Calculated properties

SevenNet-l3i5 (machine-learned potential) predicts that CoRuAl (F-43m) has a lowest optical phonon frequency at Γ (imaginary shown as negative) of 177.4 cm⁻¹.
DFT (PBE) predicts that Ca2RbAsSe (I-4m2) has a lowest optical phonon frequency at Γ (imaginary shown as negative) of 36.01 cm⁻¹.
DFT (r2SCAN) gives Al7Pb (P4/mmm) a lowest optical phonon frequency at Γ (imaginary shown as negative) of 69.90 cm⁻¹.
DFT (LDA) predicts that 2H-tungsten diselenide (P63/mmc) ((0001)-plane biaxial strain: +2%, cell clamped out of plane) has a lowest optical phonon frequency at Γ (imaginary shown as negative) of 22.16 cm⁻¹.